[PBEsol+D3] C₆H₆N₂O₂ [Pna2₁], P = 2 GPa: calculated band gap = 2.61 eV
[GW (G0W0 from r2SCAN)] C4H12CuN2O4 [P21/c]: calculated band gap = 5.05 eV